Q: What does HSE give for Rb₂KWO₃F₃ (Fmm2)?
A: The computed smallest direct gap is 5.05 eV, the computed Eg (with SOC) is 4.92 eV and the computed min. direct gap (incl. SOC) is 5.01 eV.

Task: estimate the r2SCAN+rVV10 shifted to the HSE06 gap result for Ca₆Sb₂AsP (P2₁/c).
Answer: computed absorption onset relative to the band gap 0.30 eV, photon energy hν at the 10 per micron onset of direct absorption 2.35 eV, direct contribution to the absorption coefficient at 589 nm 2.1 per μm and limiting efficiency of a 0.5-micrometre-thick solar cell based on the direct absorption spectrum 19.3 %